With r2SCAN meta-GGA, we obtain for Mn2NbGa (P4/mmm) an occupation n_3d per Mn atom of 5.6, an occupied Mn 3d band centre relative to E_F of -3.03 eV, an occupation n_4d per Nb atom of 4.4, an occupied Nb 4d band centre relative to E_F of -2.58 eV, an occupation n_4s per Ga atom of 1.3 and an occupied Ga 4s band centre relative to E_F of -7.32 eV. With r2SCAN meta-GGA, we obtain for Y2MgIn (P4/mmm) an occupation n_4d per Y atom of 2.3, an occupied Y 4d band centre relative to E_F of -1.38 eV, an occupation n_5s per In atom of 1.2, an occupied In 5s band centre relative to E_F of -5.71 eV, an occupation n_5p per In atom of 2.5 and an occupied In 5p band centre relative to E_F of -1.89 eV. With r2SCAN meta-GGA, we obtain for Y3Mg3PtCuAg (P-6) an occupation n_4d per Y atom of 2.3, an occupied Y 4d band centre relative to E_F of -1.90 eV, an occupation n_5d per Pt atom of 9.0, an occupied Pt 5d band centre relative to E_F of -3.64 eV, an occupation n_3d per Cu atom of 9.8 and an occupied Cu 3d band centre relative to E_F of -3.11 eV. Calculations on Nb2Si (I4/mcm) with r2SCAN meta-GGA yield an occupation n_4d per Nb atom of 4.3, an occupied Nb 4d band centre relative to E_F of -2.32 eV, an occupation n_3p per Si atom of 2.8 and an occupied Si 3p band centre relative to E_F of -3.94 eV. With r2SCAN meta-GGA, we obtain for Ba4PdZn3 (Pmm2) an occupation n_5p per Ba atom of 6.0, an occupied Ba 5p band centre relative to E_F of -14.35 eV, an occupation n_4d per Pd atom of 9.7, an occupied Pd 4d band centre relative to E_F of -2.82 eV, an occupation n_3d per Zn atom of 10 and an occupied Zn 3d band centre relative to E_F of -7.32 eV. With r2SCAN meta-GGA, we obtain for CaYAgSn (F-43m) an occupation n_5p per Sn atom of 3.6 and an occupied Sn 5p band centre relative to E_F of -2.41 eV. With r2SCAN meta-GGA, we obtain for BaIrPd2Ga4 (R-3m) an occupation n_5p per Ba atom of 5.9, an occupied Ba 5p band centre relative to E_F of -13.62 eV, an occupation n_5d per Ir atom of 8.1, an occupied Ir 5d band centre relative to E_F of -3.07 eV, an occupation n_4d per Pd atom of 9.3 and an occupied Pd 4d band centre relative to E_F of -3.52 eV. With r2SCAN+rVV10, we obtain for Cu2InGaTe2Se2 (C2) an occupation n_3d per Cu atom of 9.8, an occupied Cu 3d band center relative to the valence band maximum of -2.13 eV, an occupation n_5s per In atom of 1.1, an occupied In 5s band center relative to the valence band maximum of -6.56 eV, an occupation n_5p per In atom of 1.6 and an occupation n_4s per Ga atom of 1.1.